| compound | space group | case | functional | remark | theoretical bandgap energy [eV] | experimental value |
|---|---|---|---|---|---|---|
| CoMoGe | Pnma | (001) facet, film 13.9 angstroms in thickness | HSE06 | - | 0.00 | - |
| Ca2KCsSb2 | P4mm | - | AK13 | - | 2.83 | - |
| PdSeICl | P-1 | freestanding sheet, 1L nanosheet | r2SCAN+rVV10 | - | 1.29 | - |
| CaBaSi | Pnma | (100) facet, film 16.9 angstroms in thickness | GGA-PBEsol | doubtful: the gap is so narrow that the bands may be crossed or inverted | 0.04 | - |
| Hg2AgCu3Si2S8 | P1 | - | GW (G0W0@PBE) | - | 1.13 | - |
| Zn3YCa2 | - | thin (110)-oriented layer, thickness of about 8 Å, with substitution of the outermost Ca by Mg | rev-vdW-DF2 | - | 0.00 | - |
| SnPd2La2 | P4/mbm | (100) facet, film 11.7 angstroms in thickness | HSE06 | - | 0.00 | - |
| thorium monoselenide (ThSe) | Pm-3m | (110) facet, film 15.3 angstroms in thickness | HSEsol | - | 0.00 | bulk ThSe (Fm-3m): band gap 0 eV (a metal, no gap) |
| La2OS2 | - | (010) film, about 8 Å thick (on the ordered crystal's own axes) | LDA | - | 1.90 | - |
| RuTaZr | - | thin (110)-oriented layer, thickness of about 11 Å, with substitution of the outermost Ru by Rh | HSE12s | - | 0.00 | - |
| Sn2RhLa6 | P-62m | (10-10) facet, film 14.7 angstroms in thickness | HSE06 | - | 0.00 | - |
| Ti3Pb2O8 | C2/m | - | GGA-PBEsol | - | 1.55 | - |
| orthorhombic CaZrO3 | Pnma | (001) surface, 11.1 Å film | HSE03 | - | 5.21 | - |
| Hg2CdBeTe4 | I-4 | - | HSE06 | - | 1.19 | - |
| ZnCu2SiS2Te2 | Fmm2 | - | M06-SX | - | 1.16 | - |
| Au2CsF7 | C2/c | (001) facet, film 6.3 angstroms in thickness | HISS+SOC | - | 5.24 | - |